Computed values

Crystal	Symmetry	System	Method	Remark	Substitution energy E_sub [eV]
tetragonal CdSnSb₂	I-42d	Al_Cd, +0.75% (001) epitaxial strain, dopant fraction 1/8	PET-MAD-S 1.6+D3(BJ) (machine-learned potential)	-	0.05
monoclinic Cs₂TiPS	P2/m	Si_P, sublattice concentration 1/5	PBE	-	1.24
tetragonal Sr₂TiNbO₆	I4/m	Na_Sr, sublattice concentration 1/6	vdW-DF2	doubtful: it includes the strain energy of another functional's geometry	1.92
tetragonal K₂AgBiSb₂	P-4m2	Pb_Bi, sublattice concentration 1/4	r2SCAN+D3(BJ)	doubtful: it includes the strain energy of another functional's geometry	-0.17
trigonal HfZrTiN₃	P3m1	P_N (next to 3 Ti and 3 Zr), sublattice concentration 1/12	PET-MAD-S 1.6 (machine-learned potential)	-	2.92
trigonal ordered MoS₀.₂₅Se₀.₇₅Te	P3m1	Br_Te (site 4 of 4), sublattice concentration 1/12	r2SCAN+rVV10	-	0.45
Ti2Pt2GeSi	P-4m2	P substituting for Ge, 1 in 4	vdW-DF	doubtful: it includes the strain energy of another functional's geometry	0.60
Cu2InGaO4	P-3m1	Mg substituting for Ga, 1 in 4	PBE	-	-1.51
cubic Mo₆IrPt	Pm-3	Ni_Pt, sublattice concentration 1/4	r2SCAN	-	0.52
tetragonal LuNi₂B₂C	I4/mmm	Mn_Ni, sublattice concentration 1/10	SevenNet-0 (machine-learned potential)	-	0.27
tetragonal Sr₂TiSnO₆	I4/m	Ag_Sr, sublattice concentration 1/8	PBE	-	7.51
orthorhombic Hf₂CSi	Pmn2₁	Bi_Si, sublattice concentration 1/8	optB88-vdW	doubtful: it includes the strain energy of another functional's geometry	0.66